Crystal & Space group & System & experiment & Method & Remark & Heat of formation [eV/atom] \\
\hline
Hf₂InC & R-3m, rhombohedral & - & - & HSE06 & - & -0.80 \\
InAl₂NAsP & Pm, monoclinic & 1/1 superlattice & - & PET-MAD-S 1.6 (machine-learned potential) & - & -0.52 \\
HfV2P & Cmcm & - & - & r²SCAN & - & -0.87 \\
NiAs-type AlAs & - & - & AlAs (F-43m): formation enthalpy -120 kJ/mol & HSE06 & - & -0.33 \\
Rb₄ZnCdPbSn & Cm, monoclinic & - & - & PET-MAD-S 1.6 (machine-learned potential) & - & -0.25 \\
NbRuCo & P6₃/mmc, hexagonal & - & - & r²SCAN & - & -0.19 \\
SnPbBiSbO₄Cl₂ & Cm, monoclinic & 2/2 superlattice & - & MACE-MPA-0 (machine-learned potential) & - & -1.43 \\
NiAgIn₄ & P4/mbm, tetragonal & 2/2 superlattice & - & SevenNet-0 (machine-learned potential) & - & -0.09 \\
Ru₂CuAl₃ & Cmmm, orthorhombic & - & - & PBEsol & - & -0.60 \\
ZrCu & Cmmm, orthorhombic & - & - & BEEF-vdW & doubtful: it relaxed to a cell whose proportions differ from the given one's by over 8% & -0.11 \\
LaAg2AlPb & I4mm & 3 + 3 superlattice & - & MS-PBEl & doubtful: it includes the strain energy of another functional's geometry & -0.38 \\
Sc8FeRuCo2 & P422 & 1 + 1 superlattice & - & rVV10 & doubtful: it includes the strain energy of another functional's geometry & -0.27 \\
Mg₂Y₃Al & P-3m1, trigonal & - & - & SevenNet-l3i5 (machine-learned potential) & - & -0.24 \\
MnP-type ZrTe & - & - & - & LAK & doubtful: it includes the strain energy of another functional's geometry & -0.85 \\
BeCu2SiS4 & Amm2 & - & - & rMS-RPBEl & doubtful: it includes the strain energy of another functional's geometry & -0.44 \\
Sc₄InGaS₂ & P-6m2, hexagonal & 1/1 superlattice & - & SevenNet-l3i5 (machine-learned potential) & - & -1.20 \\
Ti₂Rh & C2/m, monoclinic & - & - & PET-OMAD-S (machine-learned potential) & - & -0.52 \\
MgAs₂ & I4₁22, tetragonal & - & - & MACE-MPA-0 (machine-learned potential) & - & -0.28 \\
MnFePtNi₃ & Pmmm, orthorhombic & 2/2 superlattice & - & PBEsol & - & -0.01 \\
NbAsP & P2/c, monoclinic & 2/2 superlattice & - & r²SCAN & - & -0.68 \\
SrCaO₂ & P-3m1, trigonal & 3/3 superlattice & - & r²SCAN & - & -3.10 \\
Zr2TeSe & Pmc21 & 1 + 1 superlattice & - & r2SCAN-L & doubtful: it includes the strain energy of another functional's geometry & -1.11 \\
VC & P6₃/mmc, hexagonal & - & VC (Fm-3m): formation enthalpy -101 kJ/mol (298 K) & LDA & doubtful: it includes the strain energy of another functional's geometry & -0.22 \\
Pt2SnGeO2 & Pc & 1 + 1 superlattice & - & r²SCAN & - & -0.82 \\
Ge₃SSeTe & Imm2, orthorhombic & - & - & HSE06 & - & -0.09 \\
Li₂CaPH & Cmcm, orthorhombic & - & - & LDA & doubtful: it includes the strain energy of another functional's geometry & -0.86 \\
Fe₃CoPdPt & P2/m, monoclinic & 1/1 superlattice & - & vdW-DF2 & doubtful: it includes the strain energy of another functional's geometry & 0.05 \\
TaCoMo & P-4m2, tetragonal & 2/2 superlattice & - & r²SCAN & - & 0.08 \\
chalcopyrite CdSiAs₂ & - & - & formation enthalpy -74.5 kJ/mol, or -0.193 eV/atom & vdW-DF-C09 & doubtful: it includes the strain energy of another functional's geometry & -0.07 \\
TiIr₂ & C2/m, monoclinic & - & - & HSE06 & - & -0.89 \\
Cr₂Co₂SiGe & P-3m1, trigonal & 4/4 superlattice & - & PBEsol & - & -0.24 \\
Ni₂B & P6₃/mmc, hexagonal & - & Ni2B (tetragonal, I4/mcm): formation enthalpy -63.8 kJ/mol (298 K) & HSE06 & doubtful: it includes the strain energy of another functional's geometry & -0.02 \\